First-principles data

rev-vdW-DF2 gives CH3C(CH2)NH2 adsorbed on Ni/Si-terminated NiSi(111) (remark: this method missed its lab check on binding energies) a Gibbs free energy change on adsorption (harmonic) at 200 °C and 10 Pa of -0.80 eV, a Gibbs free energy change on adsorption (harmonic) at 300 °C and 10 Pa of -0.50 eV and a Gibbs free energy change on adsorption (harmonic) at 400 °C and 10 Pa of -0.19 eV.